Calculated properties

Si(100)(2×1) with 0.5 ML OH and 0.5 ML H paired on each dimer, with OH confined to one side of the row, C atom (in a molecule with no bond to the surface; bonded to H and 2 C; one of 4 alike) of intact adsorbed benzotriazole, adsorbed at a surface density of 0.85 × 10¹⁴ per cm² by r2SCAN ΔSCF on r2SCAN+rVV10 geometries (remark: its lab check passed, but had no case like this; the surface is metastable, as it has a lower form) -> C 1s binding energy (referenced to the vacuum level of the adsorbate-free surface, calibrated to one measured line) 289.99 eV
hydroxylated m-HfO2(-111) (2.3 terminal OH and 2.3 μ-OH per nm²), band of the bend of OH bonded to two Hf (the 4th highest in wavenumber of 4 such; one mode per cell) at the reacting site after the step O-H* + Si(nPr)Cl3 → O-Si(nPr)Cl2* + HCl, A_cell = 1.3 nm² by PBEsol (remark: such values missed their lab check in r2SCAN+rVV10; the product may have lower forms) -> ω_harm 813 cm-1
gaseous OsBr3, name: osmium tribromide by binary-encounter-Bethe (BEB) theory on G0W0 levels//ωB97X-D3(BJ) (remark: not checked against measurements) -> total ionization cross section at an incident electron energy of 10 eV 0.201 Å², total ionization cross section at an incident electron energy of 12 eV 1.23 Å², total ionization cross section at an incident electron energy of 15 eV 4.41 Å², total ionization cross section at an incident electron energy of 20 eV 9.22 Å², total ionization cross section at an incident electron energy of 30 eV 14.8 Å², total ionization cross section at an incident electron energy of 50 eV 18.5 Å²
bixbyite Y2O3, Zn_Y, 6-fold O-coordinated Y site, mean distance 2.28 Å, total magnetic moment 0 μB for q = -1 and 1 μB for q = -2 by DD-r2SCAN (remark: it has rearranged away from the named sites; one charge is never the lowest (negative U); the host also self-traps holes; such values missed their lab check) -> vertical emission energy for radiative hole capture at charge state -2 4.48 eV
aqueous cleavage of the Sn-O bond of Sn(OH)3-OZn(OH)(H2O)2 (a cluster model of an oxide of In, Ga, Zn or Sn, such as IGZO or ITO) by HF with H3O⁺, pathway with the new ligand coordinating to the metal first, 3 additional explicit waters, preformed etchant complex at 1 mol/L by ωB97M-V/SMD//B3LYP-D4 (remark: this method missed its lab check; includes the metal's uptake of water; the metal may hold too few waters; forms with a further bridge, which can be much lower, were left out) -> Gibbs energy change ΔG for forming the prereaction complex from the separated reactants at 25 °C -165.9 kJ/mol, G_rel of the 1st TS (forming Sn–F bond, 25 °C, zero at separated reactants) -135.1 kJ/mol, G_rel of intermediate 2 after coordination of a new non-water ligand to the metal and before bond cleavage (25 °C, reference: separated reactants) -163.4 kJ/mol
SiH4(ads) → SiH3(ads) + H(ads) on iPr-amd-precovered (1.3 nm⁻²) Co/Si-terminated CoSi(100), 1.56 nm² cell, iPr-amd: N,N'-diisopropylacetamidinate by rev-vdW-DF2 (remark: this method missed its lab check on clean surfaces' barriers; it may split as it lands; the saddle has no imaginary mode on a rigid slab; the saddle is mainly another motion than the bond's breaking) -> ETS − EIS, with the adsorbed reactant as initial state 0.05 eV
α-quartz SiO2 (space group P3221), Hf on Si's site next to interstitial O, charge +2, spin 1, about C1 symmetry, nucleus: O with 2 Si at 1.61 to 1.62 Å, 2.57 Å from the atom with the most spin by HSE06 -> p contribution to the site's PAW-sphere spin magnetisation 0.012 electrons
(100)-oriented molybdenum with 7.6 × 10¹⁴ sulfur atoms/cm² added to its bare surface, recoil ejection of MoS from the surface, outward normal recoil on the MoS moiety as a whole, bridging ligands shared with neighbours included, surface coordination 9 Mo-Mo/3 Mo-S/4 S-Mo, Mo 1.25 Å down from the highest atom, 0.79 nm² surface cell, 0 K by r2SCAN molecular dynamics (remark: this method missed its lab check on differences between elements' cohesive energies; it probably has to squeeze past another atom; the threshold for a recoil of one of its atoms alone could be quite different) -> minimum recoil kinetic energy needed to escape the surface 9.80 eV, threshold recoil energy as a multiple of the removal energy without relaxation 1.07
TiN (space group Fm-3m), V_N–C complex, carbon with 6 Ti in its first coordination shell by RPBE on rescaled r2SCAN geometries (remark: not checked against measurements) -> binding energy of interstitial carbon to the vacancy excluding ZPE (positive for attraction) 6.34 eV, C–vacancy binding energy (relative to interstitial C, positive for attraction, with r2SCAN ZPE correction) 6.35 eV
reactant-complex minimum on the gas-phase potential energy surface for the protolysis ReF6 + HN(CH3)2 → Re(N(CH3)2)F5 + HF, doublet state by PW6B95-D3(BJ)//ωB97X-D3(BJ) (remark: not checked against measurements; strong spin-orbit coupling is left out) -> ΔH_298 with respect to the isolated reactants -82.9 kJ/mol
HfZrO4 (space group Pc), Rh_Hf, polar orthorhombic phase, Hf and Zr in alternate (001) planes, charge 0, spin 1/2, about C1 symmetry, nucleus: O with 1 Rh at 1.94 Å and 2 Zr at 2.06 to 2.21 Å, 1.94 Å from the atom with the most spin by HSE06 -> p contribution to the site's PAW-sphere spin magnetisation 0.050 electrons
a single Hf adatom on Ta(100) by r2SCAN+rVV10 -> adatom–Ta bond length (shortest) at the most stable site 2.82 Å, height above the topmost atom of the clean surface at the most stable adsorption site 1.68 Å, q_Bader at the most stable adsorption site 0.22 e, abs(ms) of the adatom from Hirshfeld partitioning, lowest-energy adsorption site 0.86 Bohr magnetons
reaction Al(C2H5)(acac)* → Al(C2H5)* + acac* on Al/Cu-terminated θ-CuAl2(101), acac: acetylacetonate by RPBE//rev-vdW-DF2 (remark: this method puts whole depositions too far uphill) -> energy change of the surface reaction, each species adsorbed on its own 0.20 eV
surface reaction RuCl2(CO)3* → RuCl(CO)3* + Cl* on the (110) face of CsCl-type RuSi with mixed Ru–Si termination and 16.5 preadsorbed Ru per nm², lateral cell area: 0.97 nm² by harmonic transition-state theory on rev-vdW-DF2 (remark: this method missed its lab check on clean surfaces' barriers; the program warned about an electronic state; an adsorbed state may be short-lived; it may split as it lands; no saddle, as the path falls straight to the products; may be too fast, as any rise to the separated fragments isn't counted; further bonds break past the saddle) -> log₁₀ of the forward rate constant kf (s⁻¹) at 200 °C 12.3, log₁₀ of the forward rate constant kf (s⁻¹) at 300 °C 12.2, log₁₀ of the forward rate constant kf (s⁻¹) at 400 °C 12.2
perovskite-type BaTiO3/BaSnO3 superlattice with (110) interfaces, 3 and 1 cation planes in turn, stress-free, space group Pmm2, pseudocubic axes a ≤ b, single domain at 0 K and fixed strain by LDA (remark: the same calculation in r2SCAN+rVV10 missed its lab check; the cell is polar, so this may be a frozen ferroelectric's response) -> εr (E ⊥ layers, between ±1 MV/cm) 60.5, electric-field-induced polarisation along the stacking direction at 1 MV/cm 5.26 μC/cm², energy storage density (ESD) for a cross-plane field of 1 MV/cm 2.60 J/cm³
Co (space group P63/mmc), free-standing 0.79 nm thick (0001) film, 4 atomic layers, with 9.6 Cl atoms/nm² adsorbed in an ordered layer on the top face, 300 K, current along [1-100] by RPBE on rescaled PBEsol geometries (remark: not checked against measurements; a lower magnetic state may have been missed; the adsorbed atoms are so close that they probably repel and overlap) -> width-normalised ballistic conductance for a chemical potential shift of -0.2 eV 10.6 G₀/nm, width-normalised ballistic conductance for a chemical potential shift of -0.1 eV 10.2 G₀/nm, width-normalised ballistic conductance for a chemical potential shift of +0.1 eV 11.8 G₀/nm, width-normalised ballistic conductance for a chemical potential shift of +0.2 eV 12.7 G₀/nm
3C-SiC (space group F-43m), Au on Si's site, net spin 1 μB at charge +2 and 2 μB at charge +1 by HSE06 (remark: such energies were too low in their lab check) -> vertical PL energy, conduction band electron captured by the defect at q = +2 1.92 eV, vertical valence-band-to-defect transition energy, initial charge +2 0.31 eV
β-Si3N4(0001) (OH: 6.0 nm⁻², NH: 6.0 nm⁻²), etch step (*N)Si(OH)3 + H2O(g) → *NH + Si(OH)4(g) (H2O breaking the last Si-N back bond, with a neighbouring group of the surface as the proton's relay; once the site has reacted with 2 H2O), 1.50 nm² slab model by HSE06-D3(BJ)//r2SCAN+rVV10 (remark: not checked against measurements; the reference surface relaxed to a lower form; the surface is metastable, as it has a lower form) -> E_ads = E(surface + reactant) − E(surface) − E(reactant) -0.62 eV, overall reaction energy (isolated reactants to isolated products) 0.36 eV, energy of the separated products relative to the separated reactants for the best site found 0.04 eV, adsorbed product complex energy with respect to the isolated reactants -0.69 eV
AlN(0001) with 75% F coverage relative to the top-layer Al sites, surface F atom (bonded to Al, and to Ga of the adsorbate; 0.1 Å below the adsorbate-free surface's top heavy atom) beside intact adsorbed GaMe3, adsorbed at a surface density of 1.00 × 10¹⁴ per cm² by r2SCAN ΔSCF on r2SCAN+rVV10 geometries (remark: its lab check passed, but had no case like this; the slab has an unscreened polarization field; the slab's own field lowers the top's lines by roughly 0.55 eV against the substrate's; at best metastable, as a reacted form is lower; a bond of the surface opens) -> F 1s binding energy (referenced to the vacuum level of the adsorbate-free surface, calibrated to one measured line) 692.19 eV
wurtzite GaN (space group P6_3mc), nearest-neighbor B_Ga–Be_i pair, charge +2, Cs symmetry, local vibrational mode: the 4th highest of 13, shared by the defect's Be and B by r²SCAN -> tilt of the defect Be atom's oscillation direction away from the c-axis 35 degrees
In-Zn-O in the amorphous phase (In:Zn at. ratio 1:3), In atom (with a share of the trapped electrons; neighbours O at 2.19, 2.21, 2.24 and 2.36 Å; H at 2.32 Å; nearest metal In at 2.88 Å; 2.06 Å from the defect) at an O vacancy holding one H (charge -1; as H on metal; the missing O was bonded to 2 In and 1 Zn; nearest metals Zn at 1.9 Å, In at 2.1 Å, In at 2.2 Å, Zn at 2.6 Å and Zn at 2.9 Å) by r²SCAN (remark: such values missed their lab check, which had only other elements; a learned potential made the glass; it may ionize in a larger cell; metals trap two of the electrons, and in HSE06 such forms are almost never as stable as charge +1) -> ¹¹⁵In C_Q 232 MHz, quadrupole asymmetry parameter η 0.26
gas-phase dissociative electron attachment e⁻ + SbCl3(PMe3) → SbCl2(PMe3)⁻ + Cl by ωB97M-V//ωB97X-D3(BJ) (remark: not checked against measurements) -> thermochemical threshold at 0 K 1.21 eV
clean Si(001)-(2×1) surface, reaction PH3(g) → PH2* + H* (dissociative adsorption) at neighbouring atoms of two dimers in one row (bare Ge and bare Ge), lateral cell area of 2.36 nm² by HSE06-D3(BJ)//r2SCAN+rVV10 (remark: r2SCAN+rVV10 missed its lab check on barriers; a state with two lone dangling bonds may have a lower, spin-polarized form) -> apparent activation energy (TS relative to the separated reactants) -0.45 eV, backward reaction barrier 1.09 eV
the reaction Ni(CH2CHCH2)(Cp)* → Ni(cyclo[CCHCHCHCH])(CH2CHCH2)* + H* on Ni/Si-terminated NiSi(010) (axes b < a < c) by RPBE//rev-vdW-DF2 (remark: this method puts whole depositions too far uphill; an adsorbate's ring lies on the surface, and has nearly left its metal) -> energy change of the surface reaction, each species adsorbed on its own -0.71 eV
rutile TiO2, Re_Ti, N↑ − N↓ equivalent to 3 μB at q = 0 and 4 μB at q = -1 by DD-r2SCAN (remark: the spin is unsure; depends on the cell's size; the host also self-traps holes; such values missed their lab check) -> photoluminescence linewidth at 0 K for recombination of a valence-band hole with the defect in charge state -1 0.51 eV
Ir(hfac)(CO) + CH3CH2I → Ir(C2H5)(hfac)I(CO) (gas phase, oxidative addition), hfac: hexafluoroacetylacetonate by transition-state theory with Eckart tunneling on r2SCAN-D4//ωB97X-D3(BJ) (remark: the same calculation in ωB97M-V missed its lab check on rates; overstated, as the saddle lies below the reactants; may be far slower at low pressure; backside and radical paths weren't searched) -> log10(k∞/cm³ molecule⁻¹ s⁻¹) at 100 °C -9.7, log10(k∞/cm³ molecule⁻¹ s⁻¹) at 200 °C -9.6, log10(k∞/cm³ molecule⁻¹ s⁻¹) at 300 °C -9.6, log10(k∞/cm³ molecule⁻¹ s⁻¹) at 400 °C -9.7
InAl3P4 (space group P-43m), B_i, ordered alloy, chemical potentials referenced to the elemental phases by r2SCAN with HSE06 band edges (remark: a lower state may be missing; not checked against measurements) -> formation energy with the Fermi level at midgap 3.45 eV, ground-state defect charge for EF − EV = Eg/2 1 e
an O vacancy with added 2 F near the interface of SiO2 on the polar faces of Al0.25Ga0.75N, 1.0 Å into the amorphous SiO2 from interface 1, the metal face, (0001), of Al0.25Ga0.75N against SiO2 by r²SCAN (remark: one site in one model; one charge is only metastable; the same calculation in HSE06 missed its lab check) -> trap energy ET − EV for the +1/0 transition, with respect to the Al0.25Ga0.75N valence band -1.19 eV
Ga-Zn-O in the amorphous phase (Ga:Zn at. ratio 1:2), O atom (bonded to 1 Ga and 2 Zn at 1.82 to 2.10 Å), quenched structure 3, no defects by r2SCAN with semicore states (remark: such values missed their lab check; a learned potential made the glass) -> nuclear quadrupole coupling constant C_Q of ¹⁷O -4.84 MHz
Rh(CH3C(O)CHC(CH2)O)(C2H4)2/Rh(100) by optB88-vdW//rev-vdW-DF2 (remark: the same calculation in rev-vdW-DF2 missed its lab check; some starts fell apart, so it may be short-lived) -> E_form using solid Rh and CH4, H2O and H2 gases as references 6.88 eV
rearranged form of fluorinated α-Al2O3(1-102), with terminal F and bridging F, after adsorbing 1.6 HF per nm², removal of one surface atom as AlF3(g), A = 1.22 nm² per surface cell by RPBE//r2SCAN+rVV10 (remark: not checked against measurements; a rebuilt layer, which a real surface needn't reach; an upper bound) -> removal energy at the easiest site found, with any ligands taken from the surface 2.02 eV
amorphous mixed oxide of indium, gallium and zinc in the atomic proportions 1:3:6, O atom (bonded to 1 In and 3 Zn; 3.61 Å from the defect) at an O vacancy (charge 0; the missing O was bonded to 1 Ga and 3 Zn; nearest metals Ga at 1.4 Å, Zn at 1.7 Å, Zn at 1.8 Å, Zn at 2.5 Å and Zn at 3.5 Å) by r²SCAN (remark: not checked against measurements; a learned potential made the glass; with the core hole its sign may differ) -> O 1s XPS binding energy shift (initial-state approximation) referenced to the mean of all O sites in the defect-free film -0.19 eV, change in the atom's initial-state O 1s binding energy on introducing the defect 0.07 eV